Calculated properties

- α-cristobalite SiO2(101) terminated by 4.9 non-geminal single silanol groups per nm², reaction O-GaMe2* + O3 → O-GaMe(CH2-OOOH)* (oxidant's insertion; following O-H* + GaMe3 → O-GaMe2* + CH4; the grafted Ga is bonded to one O and one OH of the surface), 1.63 nm² supercell: rev-vdW-DF2//r2SCAN+rVV10 (remark: not checked against measurements; an electron probably moves on adsorption; one determinant describes ozone poorly; the surface has already gained unpaired spins) activation barrier relative to the adsorbed state 0.81 eV